Simulation summary

## SnGa4Sb2Te (space group I-42m), zinc interstitial
r2SCAN+rVV10 results
change of the cell's net moment with one Zn atom added: 0.00 μB

## Bi8Pd4Ca3 (space group Pbam), zinc interstitial
r2SCAN+rVV10 results
change of the cell's net moment with one Zn atom added: 0.00 μB

## ScTaN2 (space group P63/mmc), interstitial Zn
r2SCAN results
change of the cell's net moment with one Zn atom added: 0.00 μB

## Hg4MgTe5 (space group I-4m2), zinc interstitial
r2SCAN+rVV10 results
change of the cell's net moment with one Zn atom added: 0.00 μB

## Ni7Pt3 (space group Pmm2), interstitial Zn
r2SCAN results
change of the cell's net moment with one Zn atom added: 0.19 μB